First-principles data

Compound  Case  Method  Remark  Relative enthalpy ΔH at 298 K (isolated reactants taken as zero) [kJ mol⁻¹]
exit-channel complex of the gas-phase ReCl5 + CH3 → ReCl4 + CH3Cl abstraction  on the quartet potential energy surface  ωB97M-V//ωB97X-D3(BJ)  not checked against measurements; strong spin-orbit coupling is left out  -166.4
intermediate of the gas-phase ligand exchange Ir(hfac)(CO)2 + AlCl3 → IrCl(CO)2 + Al(hfac)Cl2  singlet, with both the old and the new bonds; hfac: hexafluoroacetylacetonate  PBE0-D3(BJ)//ωB97X-D3(BJ)  not checked against measurements  -91.1
product adduct in the gas-phase ligand-exchange reaction of WOF4 with GeH4 to give WH(O)F3 and GeH3F  spin-zero state  ωB97M-V//ωB97X-D3(BJ)  not checked against measurements  25.2
reactant complex of the gas-phase insertion Ti(CH3)2Cp2 + SiCl2 → Ti(SiCl2CH3)(CH3)Cp2  spin-zero state  ωB97M-V//ωB97X-D3(BJ)  not checked against measurements  -26.3
intermediate of the gas-phase ligand exchange WOF4 + Al(N(CH3)2)3 → WO(N(CH3)2)F3 + Al(N(CH3)2)2F  singlet, with both the reactant and the product bonds  ωB97M-V//ωB97X-D3(BJ)  not checked against measurements  -187.3
the reactant complex of the gas-phase ligand exchange WH(O)F3 + AlH3 → WH2(O)F2 + AlH2F  singlet  r²SCAN-D4//ωB97X-D3(BJ)  not checked against measurements  -117.5
reactant complex of the gas-phase silylation Ir(acac)(CO)2 + Si2Cl6 → Ir(SiCl3)(CO)2 + SiCl3OC(CH3)(CHC(CH3)(O))  singlet; acac: acetylacetonate  ωB97M-V//ωB97X-D3(BJ)  not checked against measurements  -26.6
the reactant complex of the gas-phase protolysis Ta(CH3O)4(OH) + H2O → Ta(CH3O)3(OH)2 + CH3OH  singlet  PBE0-D3(BJ)//ωB97X-D3(BJ)  not checked against measurements  -39.5
pre-reaction complex of the gas-phase protolysis RuF5 + (CH3)3CNH2 → Ru((CH3)3CNH)F4 + HF  on the quartet potential energy surface  PW6B95-D3(BJ)//ωB97X-D3(BJ)  not checked against measurements  -233.9
product adduct in the gas-phase ligand-exchange reaction of Nb(CH3)3Cl2 with BH3 to give NbH(CH3)2Cl2 and BH2CH3  spin-zero state  r²SCAN-D4//ωB97X-D3(BJ)  not checked against measurements  -155.2